* TlSbF8 (P21): HSE calculated lowest direct bandgap 3.90 eV
* orthorhombic LuSeF (Pmmn): HSE calculated lowest direct bandgap 3.58 eV
* orthorhombic RbCu5S3 (Pmma): r²SCAN calculated lowest direct bandgap 0.50 eV
* GaAsO4 (P-421m): HSE calculated lowest direct bandgap 2.81 eV
* cubic NaTl2YF6 (Fm-3m): HSE calculated lowest direct bandgap 5.76 eV
* defect chalcopyrite HgAl2Se4: HSE calculated lowest direct bandgap 2.42 eV, calculated density 5.17 g/cm³, ΔE vs. competing phases -24 meV atom⁻¹ [experimental value: HgAl2Se4 (spinel, Fd-3m): density 6.06 g/cm³ (metastable high-pressure phase, X-ray density)]
* Ge6XeO12 (I-43m): HSE calculated lowest direct bandgap 5.27 eV
* trigonal KSi2H (P3m1): HSE calculated lowest direct bandgap 2.47 eV
* NaSrBi (P4/nmm): HSE calculated lowest direct bandgap 0.64 eV
* triclinic Pb(AsF6)F3 (P-1): HSE calculated lowest direct bandgap 3.14 eV
* monoclinic niobium dioxide chloride (NbO2Cl) (P2_1/m): HSE calculated lowest direct bandgap 4.17 eV
* hexagonal yttrium fluoride (YF3) (P6_3/m): r²SCAN calculated lowest direct bandgap 9.12 eV
* Na2TlCuO2 (I4/mmm): HSE calculated lowest direct bandgap 0.74 eV
* cubic LiRhO2 (Fd-3m): HSE calculated lowest direct bandgap 3.37 eV
* defect chalcopyrite zinc aluminum telluride: HSE06+D3 calculated lowest direct bandgap 2.55 eV, calculated density 5.15 g/cm³, ΔE vs. competing phases -31 meV atom⁻¹ [experimental value: density 4.95 g/cm³ (defect chalcopyrite (uncertain))]
* rock-salt SrS (Fm-3m): HSE calculated lowest direct bandgap 3.99 eV [experimental value: smallest direct gap 4.83 eV (NaCl structure, 2 K, at X)]